Computed values

## MgV₂B₆ (space group P6/mmm, no. 191)
DFT-r2SCAN results
density of states within about 0.2 eV of the Fermi energy: 0.245 states/eV per atom
shear modulus (VRH average): 235.4 GPa
Hill Young's modulus EH: 533.7 GPa
elastic modulus C11: 644.6 GPa
elastic modulus C12: 77.65 GPa
elastic modulus C13: 85.83 GPa

## ordered Zr₀.₇₅Ti₀.₂₅O₂ (space group P4̄3m, no. 215)
WC results
remark: doubtful
electron effective mass: 2.45 m₀

## Ag₈Si (space group I4/mmm, no. 139)
DFT-r2SCAN results
heat of formation: 0.1 eV per atom

## V₂CSb (space group P6₃/mmc, no. 194)
DFT-PBEsol results
elastic modulus C33: 255.8 GPa
elastic modulus C44: 54.54 GPa
ν (Hill average): 0.339
polycrystalline longitudinal sound velocity: 5.725 km/s
transverse elastic wave velocity in the polycrystal: 2.825 km/s
Debye temperature derived from elastic moduli: 399.5 K

## C₇H₈S (space group P2₁, no. 4), under biaxial strain of +3.6% in the (010) plane
r2SCAN+D3(BJ) results
mh* (harmonic average over directions): 5.256 m₀
E(ε) − E(0): 0.543 meV per atom
average in-plane normal stress (+ tensile, − compressive): 0.201 GPa

## Ba₂ZrTiO₆ (space group P4/mmm, no. 123)
DFT-PBEsol results
V/N: 14 Å³ per atom

## PbHf₂ZrO₇ (space group P2₁/m, no. 11)
r2SCAN+rVV10 results
remark: doubtful: it includes the strain energy of another functional's geometry
heat of formation: -3.4 eV per atom

## Zr₆N₆TeS₂ (space group P3̄1m, no. 162)
PET-MAD-S 1.6 (machine-learned potential) results
shear modulus (VRH average): 73.15 GPa
Hill Young's modulus EH: 188.0 GPa
elastic modulus C11: 251.9 GPa
elastic modulus C12: 131.6 GPa
elastic modulus C13: 82.21 GPa
elastic modulus C33: 227.3 GPa

## CS₂ (space group P4₂/mnm, no. 136), at 1.5 GPa
PET-MAD-S 1.6+D3(BJ) (machine-learned potential) results
V/N: 22 Å³ per atom

## Co₆GaAl₅ (space group Cmmm, no. 65), under biaxial strain of -0.5% in the (001) plane
DFT-HSE06 results
computed bandgap energy: 0.0 eV

## Fe₆PtNi (space group P4/mmm, no. 123), ordered, space group P4/mmm, 33% unlike pairs
DFT-PBEsol results
remark: doubtful
density of states within about 0.4 eV of the Fermi energy: 0.967 states/eV per atom

## Hf₂AlN (space group R3̄m, no. 166)
DFT-r2SCAN results
V/N: 16 Å³ per atom